amorphous indium tungsten oxide (In:W = 5:1 in atomic ratio) with interstitial hydrogen, mean over 3 sites with 3 In around the site by HSE06 (remark: a learned potential made the glass; probably too shallow; leaves out levels buried in the valence band) => filled H KS level vs. CBM, -1 charge state -2.58 eV
amorphous indium tin oxide (In:Sn = 9:1 in atomic ratio) with interstitial hydrogen, mean over sites by HISS (remark: a learned potential made the glass; leaves out levels buried in the valence band, so may be too shallow) => filled H KS level vs. CBM, -1 charge state -2.24 eV
interstitial H in amorphous In2O3 (in cells of 150 atoms), mean over sites by HSE06 (remark: a learned potential made the glass; probably too shallow; leaves out levels buried in the valence band, so may be too shallow) => filled H KS level vs. CBM, -1 charge state -1.42 eV
amorphous indium yttrium oxide (In:Y = 5:1 in atomic ratio) with interstitial hydrogen, mean over sites by HSE06 (remark: a learned potential made the glass; probably too shallow; leaves out levels buried in the valence band, so may be too shallow) => filled H KS level vs. CBM, -1 charge state -1.92 eV
interstitial H in amorphous In-Al-Zn-O with an In:Al:Zn atomic ratio of 3:1:2, mean over 6 sites with 1 In + 1 Zn around the site by HSE06 (remark: a learned potential made the glass; probably too shallow; leaves out levels buried in the valence band) => filled H KS level vs. CBM, -1 charge state -1.95 eV
amorphous indium antimony oxide (In:Sb = 5:1 in atomic ratio) with interstitial hydrogen, mean over sites by HSE06 (remark: a learned potential made the glass; probably too shallow; leaves out levels buried in the valence band, so may be too shallow) => filled H KS level vs. CBM, -1 charge state -1.66 eV